DFT results

Within B2GP-PLYP-D3(BJ)//ωB97X-D3(BJ), e + MnOCl2 → O + MnCl2+ + 2e (dissociative ionization, gas phase) (remark: not checked against measurements; spin-contaminated) is found to have an E_th (thermochemical, 0 K) of 12.55 eV.

the gas-phase dissociative electron attachment e⁻ + HfCpF2 → HfF2⁻ + Cp was studied in B2GP-PLYP-D3(BJ)//ωB97X-D3(BJ) (remark: not checked against measurements), where its E_th (thermochemical, 0 K) equals 3.61 eV.

Within PBE0-D3(BJ)//ωB97X-D3(BJ), the dissociative (e,2e) reaction of gas-phase GaHFCl leading to neutral GaHCl and the F⁺ ion (remark: not checked against measurements) is found to have an E_th (thermochemical, 0 K) of 22.70 eV.

the gas-phase electron-impact dissociative ionization Co(SiCl3)(CO) + e⁻ → SiCl3⁺ + Co(CO) + 2e⁻ was studied in B2GP-PLYP-D3(BJ)//ωB97X-D3(BJ) (remark: not checked against measurements), where its E_th (thermochemical, 0 K) equals 11.06 eV.